When Li₆Ni₂O₇ in P1̄ is calculated with r2SCAN+U, the mean electron effective mass is 2.60 electron masses.

When Sr₂CeMnO₆ in P2₁/c is calculated with r2SCAN+U, the energy above hull is 47 meV/atom and the density is 5.76 g/cm³.